Computed values

r2SCAN meta-GGA run on AlSnO(BO3) (space group Pnma) finished: V/N = 11 Å³ per atom